{"compound": "orthorhombic W2NiIr", "space_group": "Pmmm, No. 47", "method": "r²SCAN", "states at the Fermi level per eV per atom of its element (W 5d)": 0.58, "states at the Fermi level per eV per atom of its element (Ni 3d)": 0.79, "states at the Fermi level per eV per atom of its element (Ir 5d)": 0.31}
{"compound": "orthorhombic Ni3Au2Ga8", "space_group": "Cmmm, No. 65", "method": "r²SCAN", "states at the Fermi level per eV per atom of its element (Ni 3d)": 0.46, "states at the Fermi level per eV per atom of its element (Au 5d)": 0.074, "states at the Fermi level per eV per atom of its element (Ga 4s)": 0.067, "states at the Fermi level per eV per atom of its element (Ga 4p)": 0.25}
{"compound": "hexagonal Ta2V2AuC3", "space_group": "P6_3/mmc, No. 194", "method": "r²SCAN", "states at the Fermi level per eV per atom of its element (Ta 5d)": 0.33, "states at the Fermi level per eV per atom of its element (V 3d)": 1.71, "states at the Fermi level per eV per atom of its element (Au 5d)": 0.31, "states at the Fermi level per eV per atom of its element (C 2p)": 0.090}
{"compound": "MnRh3In2", "space_group": "P-3m1", "method": "r²SCAN", "states at the Fermi level per eV per atom of its element (Mn 3d)": 0.15, "states at the Fermi level per eV per atom of its element (Rh 4d)": 0.25, "states at the Fermi level per eV per atom of its element (In 5s)": 0.024, "states at the Fermi level per eV per atom of its element (In 5p)": 0.11}
{"compound": "orthorhombic LaCuSi2", "space_group": "Cmcm, No. 63", "method": "r²SCAN", "states at the Fermi level per eV per atom of its element (La 5d)": 0.28, "states at the Fermi level per eV per atom of its element (La 4f)": 0.11, "states at the Fermi level per eV per atom of its element (Cu 3d)": 0.065, "states at the Fermi level per eV per atom of its element (Si 3p)": 0.20}
{"compound": "pyrite-type copper disulfide", "method": "r²SCAN+rVV10", "states at the Fermi level per eV per atom of its element (Cu 3d)": 0.46, "states at the Fermi level per eV per atom of its element (S 3p)": 0.45}
{"compound": "monoclinic Sc5Mg", "space_group": "Cm, No. 8", "method": "r²SCAN", "states at the Fermi level per eV per atom of its element (Sc 3d)": 0.92}
{"compound": "tetragonal Mg2PdAg", "space_group": "P4/mmm, No. 123", "method": "r²SCAN", "states at the Fermi level per eV per atom of its element (Pd 4d)": 0.17, "states at the Fermi level per eV per atom of its element (Ag 4d)": 0.030}
{"compound": "tetragonal BaAu2Zn2", "space_group": "P4/nmm, No. 129", "method": "r²SCAN", "states at the Fermi level per eV per atom of its element (Ba 5d)": 0.59, "states at the Fermi level per eV per atom of its element (Au 5d)": 0.049, "states at the Fermi level per eV per atom of its element (Zn 3d)": 0.004}
{"compound": "CoFeTi4S8", "space_group": "P-1", "method": "r²SCAN", "states at the Fermi level per eV per atom of its element (Co 3d)": 0.33, "states at the Fermi level per eV per atom of its element (Fe 3d)": 0.47, "states at the Fermi level per eV per atom of its element (Ti 3d)": 0.97, "states at the Fermi level per eV per atom of its element (S 3p)": 0.078}
{"compound": "monoclinic BaAuN", "space_group": "C2/m, No. 12", "method": "r²SCAN+rVV10", "states at the Fermi level per eV per atom of its element (Ba 5d)": 0.14, "states at the Fermi level per eV per atom of its element (Au 5d)": 0.016, "states at the Fermi level per eV per atom of its element (N 2p)": 0.12}
{"compound": "monoclinic Sc3Co2Sn4", "space_group": "C2/m, No. 12", "method": "r²SCAN", "states at the Fermi level per eV per atom of its element (Sc 3d)": 0.58, "states at the Fermi level per eV per atom of its element (Co 3d)": 0.71, "states at the Fermi level per eV per atom of its element (Sn 5s)": 0.013, "states at the Fermi level per eV per atom of its element (Sn 5p)": 0.18}
{"compound": "tetragonal MgZr3Tc2", "space_group": "P4/mmm, No. 123", "method": "r²SCAN", "states at the Fermi level per eV per atom of its element (Zr 4d)": 0.69, "states at the Fermi level per eV per atom of its element (Tc 4d)": 0.34}
{"compound": "monoclinic MgPd4Sb", "space_group": "C2/m, No. 12", "method": "r²SCAN", "states at the Fermi level per eV per atom of its element (Pd 4d)": 0.33, "states at the Fermi level per eV per atom of its element (Sb 5s)": 0.10, "states at the Fermi level per eV per atom of its element (Sb 5p)": 0.57}
{"compound": "YZr2N3", "space_group": "I4/mmm", "method": "r²SCAN", "states at the Fermi level per eV per atom of its element (Y 4d)": 0.16, "states at the Fermi level per eV per atom of its element (Zr 4d)": 0.51, "states at the Fermi level per eV per atom of its element (N 2p)": 0.095}
{"compound": "hexagonal CaMg6Ag4", "space_group": "P-6m2, No. 187", "method": "r²SCAN", "states at the Fermi level per eV per atom of its element (Ca 3d)": 0.77, "states at the Fermi level per eV per atom of its element (Ag 4d)": 0.027}